Simulation summary

tetragonal Y2Pd5Zn2In (space group P4/mbm)
functional: r²SCAN
calculated band gap: 0.00 eV

Y4CuAg (space group P4/mmm)
functional: r²SCAN
calculated band gap: 0.00 eV

alpha-Li2MnSnS4
functional: HSE06
calculated band gap: 3.16 eV

orthorhombic RbKPt2O4 (space group Amm2)
functional: HSE06
calculated band gap: 1.34 eV